| formula | space group | case | measured | theory | calculated E$_{gap}$ [eV] |
|---|---|---|---|---|---|
| Sc3SiS2 | Immm | +1% biaxial strain in the (001) plane, other dimensions held | - | DFT (LDA) | 0.00 |
| CrCl3 | Pm-3m | - | CrCl3 (phase not stated): band gap 3.0 eV (bulk) | DFT (r2SCAN) | 0.00 |